DFT results

1. clean Si(100)-p(2×2) buckled-dimer surface after addition of 6.8 F atoms per nm², recoil ejection of SiF from the surface, center-of-mass impulse on SiF along the outward normal, with its Si atom 1.51 Å below the highest atom and 3 Si-Si bonds to the substrate, cell area 1.18 nm², T = 0 K: r²SCAN (remark: Bader's method divides the host's own bonds unreliably) atoms-in-molecules (AIM) charge on the kicked Si before the impulse 0.82 e, average net atomic charge (Bader) per Si atom bonded to it before the recoil is applied 0.26 e